elementary step cyclo[CH$_2$CH$_2$CH$_2$CH$_2$CH$_2$]* → cyclo[CH$_2$CH$_2$CH$_2$CH$_2$CH]* + H* on ScSi(010) (Sc/Si termination, lattice parameters c < a < b) by rev-vdW-DF2 (remark: not checked against measurements) => surface reaction energy ΔE, each adsorbate in its own cell -0.09 eV
a-In–Ga–Zn–O with cation ratio In:Ga:Zn = 1:3:6, O atom (neighbours Ga at 1.82 Å (which has 4 O), Ga at 1.95 Å (5 O), In at 2.12 Å (6 O)), defect-free, quenched sample 6, 1 eV broadening, energy scale calibrated to ZnO's measured peak by LAK with a full core hole on r2SCAN geometries (remark: not checked against measurements; a learned potential made the glass) => maximum cross-section σ$_{max}$ of the 1st of 3 O K-edge absorption peaks 1.05 Mb, peak absorption cross section at the oxygen K edge (2nd peak out of 3) 0.84 Mb, σ$_{peak}$ (O K-edge XAS, peak 3 of 3) 0.42 Mb
ordered In$_{0.5}$Al$_{0.5}$P (P$\bar{4}$m2, no. 115), titanium-for-indium substitution (TiIn), with the pure elements as reservoirs by r2SCAN with HSE06 band edges (remark: not checked against measurements) => formation energy with the Fermi level at midgap -0.10 eV, most stable charge state with the Fermi level at midgap 0.00 e
amorphous In-Zn mixed oxide with a molar In-to-Zn ratio of 1:1, O atom (neighbours Zn at 2.04 Å (which has 4 O), Zn at 2.05 Å (4 O), Zn at 2.07 Å (4 O), In at 2.07 Å (4 O); 2.31 Å from the defect) at an O vacancy (charge +2; the missing O was bonded to 2 In and 2 Zn; nearest metals In at 2.1 Å, In at 2.2 Å, Zn at 2.4 Å, Zn at 2.7 Å and Zn at 3.3 Å) by LAK on r2SCAN geometries (remark: such values missed their lab check; a learned potential made the glass) => oxygen-17 quadrupolar coupling C_Q -4.00 MHz, asymmetry parameter η of the electric field gradient tensor 0.20
tetragonal (P42/nmc) ZrO2 with Sc on 6.25% of the cation sites and H on 3.12% of the anion sites, stress-free, one quasi-random Zr30Sc2O62H2 cell by PBEsol (remark: not checked against measurements) => tr(ε$_∞$)/3 5.59
bare monoclinic HfO2(-111), surface Hf atom (bonded to 6 O, and to F of the adsorbate; 1.1 Å below the adsorbate-free surface's top heavy atom) beside intact adsorbed ClF3, coverage 0.76 per nm² by HSE06 ΔSCF on r2SCAN+rVV10 geometries (remark: its lab check passed, but had no case like this; its calibration, in a metal, may not carry over; at best metastable, as a reacted form is lower; less sure for a transition metal in a compound) => Hf 4f7/2 binding energy (referenced to the vacuum level of the adsorbate-free surface, calibrated to one measured line) 21.85 eV
amorphous In-Ga-Zn oxide (In:Ga:Zn = 1:1:2), In atom (bonded to 5 O; to 6 O without the defect; 2.02 Å from the defect) at an O vacancy with one H 2.4 Å away (charge -1; as H on metal; the missing O was bonded to 1 In, 1 Ga and 2 Zn; the metals nearest to the vacant site are Zn at 1.5 Å, Zn at 1.6 Å, In at 2.0 Å, Ga at 3.0 Å and Ga at 3.6 Å) by LAK on r2SCAN geometries (remark: such values missed their lab check, which had only other elements; a learned potential made the glass; it may ionize in a larger cell; metals trap two of the electrons, and in HSE06 such forms are almost never as stable as charge +1; includes a lasting rearrangement of the glass) => indium-115 quadrupolar coupling C_Q -312 MHz
ferroelectric lithium metaniobate, iron-for-lithium substitution (FeLi), in the growth that favours it most, with chemical potentials relative to the elements of 0 eV for Fe and -2.33 eV for Li by r2SCAN with HSE06 band edges (remark: a lower state may be missing; not checked against measurements) => formation energy at the VBM for charge state +5 -10.49 eV
amorphous Ga-Zn mixed oxide with a molar Ga-to-Zn ratio of 2:1, Ga atom (bonded to 5 O; to 4 O without the defect; 2.43 Å from the defect) at interstitial H (charge -1; as a hydroxyl; nearest metals Ga at 2.4 Å, Ga at 2.4 Å, Ga at 2.7 Å, Zn at 2.8 Å and Ga at 3.1 Å) by r2SCAN (remark: such values missed their lab check; a learned potential made the glass; metals trap two of the electrons; includes a lasting rearrangement of the glass) => ⁷¹Ga NMR quadrupolar coupling parameter C_Q -11.4 MHz, asymmetry parameter η of the electric field gradient tensor 0.73
Si(100)-(2×1), with one H on each dimer atom, Cu atom (in C5HCuF6O2; bonded to 2 O, and to 3 Si of the surface) of the adsorbed product of the step Si-H* + Cu(hfac)2 → Si-Cu(hfac)* + Hhfac, coverage 0.85 per nm² by HSE06 ΔSCF on r2SCAN+rVV10 geometries (remark: not checked against measurements; the product may have lower forms; less sure for a transition metal in a compound) => core-level Cu 2p3/2 binding-energy shift (relative to Cu bonded to 2 O and 2 C in gaseous Cu(hfac)(vtms)) -2.16 eV
ferroelectric orthorhombic (Pca2_1) Hf$_{0.5}$Zr$_{0.5}$O$_2$ with 1.56% uncompensated oxygen vacancies (per O site), (111) film at 0% biaxial strain, one quasi-random Hf16Zr16O63 cell, uniform polarization reversal through the tetragonal structure by HSE06 on r2SCAN+rVV10 geometries (remark: not checked against measurements) => ferroelectric switching energy barrier 58.0 meV per formula unit
Si-N bond breaking in silicon nitride (modeled by the cluster Si(NH$_2$)$_2$(OH)-N(SiH$_3$)$_2$) by an aqueous etchant of HF plus HCl, 3 further explicit waters, etchant at 1 mol/L, its parts already together, associative path by PBE0-D3(BJ)/SMD//B3LYP-D4 (remark: this method missed its lab check) => G$_{rel}$ of the reactant complex (RC) at 25 °C, with the infinitely separated reactants set to zero -29.2 kJ mol⁻¹, free energy of TS1 (Si–F formation with H transfer) relative to the isolated reactants at 25 °C -5.9 kJ mol⁻¹, free energy of intermediate 1 (adduct) at 25 °C with respect to the separated reactants -41.0 kJ mol⁻¹, Gibbs free energy of the second intermediate (adduct) relative to the separated reactants at 25 °C -91.8 kJ mol⁻¹, ΔG(isolated reactants → TS3) at 25 °C with the Si-O bond forming in TS3 -76.1 kJ mol⁻¹, relative free energy ΔG of the adduct INT3 at 25 °C with the separated reactants as reference -93.5 kJ mol⁻¹
(100) face of TiN with no adsorbed species, one impact of a neutral 5 eV H atom, incident along the normal, on a line that passes 1.08 Å from N at the top and 1.12 Å from Ti 0.2 Å below the top, slab at 0 K by r2SCAN molecular dynamics (remark: one trajectory, not a mean; leaves out the loss to the electrons, which may be larger) => largest depth attained by H along the inward normal from the uppermost host atom (negative above it) -0.06 angstrom, distance of closest approach between the projectile and any N atom 0.88 angstrom, distance of closest approach between the projectile and any Ti atom 1.17 angstrom
Se_S point defect in unsupported puckered 2D GeS by HSE06 => stable charge state at midgap Fermi level 0.00 e, only stable charge state 0.00 e
the reaction CH4* → CH3* + H* on Al-terminated γ-TiAl(110) precovered with 10.2 CH3 per nm², 1.37 nm² cell by harmonic transition-state theory on rev-vdW-DF2 (remark: this method missed its lab check on clean surfaces' barriers; the layer has a lower arrangement that the search missed; the surface itself rearranges; counts from the reactant's rearranged layer; may include a further rebuilding of the surface) => log10(s$_r$) at 300 °C, with s$_r$ the reactive sticking coefficient without blocking by the layer -20.9
ordered Hf$_{0.5}$Zr$_{0.5}$O$_2$ (Pc, no. 7), magnesium-titanium pair (MgHf–TiHf), polar orthorhombic phase, Hf and Zr in alternate (001) planes, charge -1, spin 1/2, about C1 symmetry, nucleus: O with 2 Zr at 2.04 to 2.15 Å and 1 Hf at 2.15 Å, 2.81 Å from the atom with the most spin by r2SCAN on HSE06 geometries (remark: this charge is never the stable one) => oxygen-17 quadrupole coupling constant (QCC) 2.05 MHz, spin density integrated over the atom's Voronoi cell 0.026 electrons
an extra H atom in amorphous W64B20N16, mean over cells by r2SCAN (remark: not checked against measurements; a learned potential made the glass) => zero-point correction to the solution energy at the most stable site from H$_2$ gas 0.08 eV, zero-point vibrational energy correction to the activation energy of permeation, with respect to H$_2$ gas 0.05 eV, ZPE correction to E$_D$ -0.03 eV
reaction Ru(dmpd)2* → Ru(CH3C(CH2)CHC(CH2)CH2)(dmpd)* + H* on Ru(10-15) precovered with 1.2 dmpd per nm², 1.69 nm² cell, dmpd: 2,4-dimethylpentadienyl by harmonic transition-state theory on r2SCAN+rVV10//rev-vdW-DF2 (remark: the same calculation in rev-vdW-DF2 missed its lab check on clean surfaces' barriers; an adsorbed state may be short-lived; may be too fast, as any rise to the separated fragments isn't counted) => log10 k$_f$(200 °C) in s⁻¹ 11.0, log10 k$_f$(300 °C) in s⁻¹ 11.3, log10 k$_f$(400 °C) in s⁻¹ 11.5
single Sc atom on Se-deficient freestanding monolayer 1T-HfSe$_2$, with a closest pair of Se atoms removed from the top and bottom surfaces by HSE06+rVV10 on r2SCAN+rVV10 geometries (remark: the same calculation in r2SCAN+rVV10 missed its lab check; the empty opening is metastable) => adsorption energy at the most stable site, relative to the isolated atom (positive = bound) 3.93 eV, energy at the most stable site relative to an adatom on the pristine sheet -0.37 eV
bare Pt(111), C atom (in C6H5CoO; bonded to O and Co, and to Pt of the surface) of the adsorbed product of the step CoCp(CO)2 → Co(C5H5)(CO)* + CO*, coverage 0.94 per nm² by RPBE ΔSCF on r2SCAN+rVV10 geometries (remark: its lab check passed, but had no case like this; not fully relaxed in its magnetic state; the product may have lower forms) => C 1s binding energy (referenced to the Fermi level, calibrated to one measured line) 285.62 eV
monoclinic ZrO2 (P21/c), Nb on Zr's site next to interstitial F, charge 0 by r2SCAN (remark: such values missed their lab check, which had only other elements) => initial-state Zr 3d core-level binding energy shift relative to the pristine crystal for an atom 2.0 Å from the defect center 0.05 eV, initial-state Zr 3d core-level binding energy shift relative to the pristine crystal for an atom 3.9 Å from the defect center 0.11 eV, initial-state Zr 3d core-level binding energy shift relative to the pristine crystal for an atom 4.6 Å from the defect center 0.21 eV
bare (110)-oriented NiAl surface, ordered monolayer of the amine C12H27N (R-NH2 → RNH2*, R = dodecyl) by optB88-vdW on rev-vdW-DF2 geometries (remark: this kind of calculation missed its lab check) => packing density with the lower energy per molecule (3.46 vs. 4.33) 3.46 molecules/nm²
GaF$_3$(01$\bar{1}$2) at its fivefold site, reaction Ga* + 3 F* + 2 THF(g) → Ga vacancy + GaF3(THF)2(g) at a top Ga atom (originally bonded to 5 F), 2.01 nm² cell by RPBE//r2SCAN+rVV10 (remark: not checked against measurements) => overall reaction energy, normalised to the number of atoms removed 1.17 eV
Ti at the coincidence interface of Cu(111) with two sheets of 2H-MoS2, one solute atom per 1.04 nm², matched at 19:12 surface cells, rotated by 6.6°, MoS2 strained by -0.2% and -0.2% by r2SCAN+rVV10 (remark: the same calculation in r2SCAN missed its lab check; an idealized interface, with no sites tried inside the MoS2) => solute-induced change in the work of separation per solute atom in the Rice-Wang model, solute on the Cu side after fracture (negative = embrittling) 0.49 eV, ΔW$_{sep}$ per unit area, solute staying with the Cu slab on separation 0.08 J m⁻²